Calculated properties

Task: estimate the DFT-LDA result for tetragonal In2 Li1 Na1 O4 (I-4, #82) (remark: doubtful: it includes the strain energy of another functional's geometry).
Answer: alloy formation enthalpy from the I-42d parent compounds NaInO2 and LiInO2 18.73 meV/atom